DFT results

Ag3Zn3Ga2 (space group Amm2) | GGA-PBEsol | calculated band gap: 0.0 eV